- cubic SnIr7 in #225: PET-OMAD-S (machine-learned potential) (remark: without LO-TO splitting) highest optical phonon frequency at Γ 221 cm-1
- hexagonal Sn3Rh2RuU3 in #174, +1.5% isotropic strain within the (0001) plane: PBEsol+SOC near-Fermi-level density of states (DOS, window half-width ≈ 0.2 eV) 1.707 states/eV per atom, largest single-site spin moment (m_max) 1.550 μB, maximum on-site orbital magnetic moment (absolute value) 2.291 μB
- triclinic C8H8OSe2 in #2: BEEF-vdW (remark: doubtful) me* 6.30 m_e
- trigonal Al2GaScO6 in #164: DFT (r2SCAN) volume 10.0 A^3/atom
- monoclinic Ta2Si3 in #12: DFT (r2SCAN) near-Fermi-level density of states (DOS, window half-width ≈ 0.2 eV) 0.202 states/eV per atom
- tetragonal MnTi4 in #87: WC near-Fermi-level density of states (DOS, window half-width ≈ 0.2 eV) 1.223 states/eV per atom
- rhombohedral BiOsCa2O6 in #148, -2% isotropic strain within the (0001) plane: DFT (r2SCAN) strong optical absorption onset E_onset at 10 μm⁻¹ 1.827 eV, reflectance at 589 nm 22.46 %, real part of the complex refractive index at 589 nm 2.615, k (589 nm) 0.648, real part of the complex refractive index at 193 nm 1.871, k (193 nm) 1.207
- MnFe2CoNi2 in Pmmm: DFT (PBEsol) ρ 8.506 g/cc, mean distance to the closest neighbouring atom 2.457 angstrom, lattice parameter along the a axis 2.633 angstrom, b lattice parameter 3.242 angstrom, c-axis lattice parameter 7.845 angstrom, average distance from the Co site to its 12 nearest neighbors 2.496 angstrom